{"formula": "BaCu2SbAs", "sg": "P4/nmm, #129", "xc": "DFT (r2SCAN)", "bulk modulus [GPa]": 67}
{"formula": "Y3ScSb4", "sg": "Cmmm, #65", "xc": "r2SCAN+rVV10", "bulk modulus [GPa]": 67}